Calculated properties

ZrCuSiAs-type LaZnAsO (P4/nmm) by r2SCAN+rVV10 -> net moment 0.00 μB per atom
Al1 Ge1 Re1 (#107) by r2SCAN meta-GGA -> net moment 0.00 μB per atom
V6MoTc2 (I4/mmm) by r2SCAN meta-GGA -> net moment 0.00 μB per atom
Mg4 Rh7 Sb6 (#229) by r2SCAN+rVV10 -> net moment 0.00 μB per atom
LiC32O4N2H33 (P1) by r2SCAN+D4 -> net moment 0.00 μB per atom
Cu2BeSiTe4 (I-4) by HSE06 hybrid DFT -> net moment 0.00 μB per atom
Cu1 Sb1 (#194) by DFT (PBEsol) -> net moment 0.00 μB per atom
Ni1 Pt3 (#164) by r2SCAN meta-GGA (remark: the magnetic order is undecided) -> net moment 0.45 μB per atom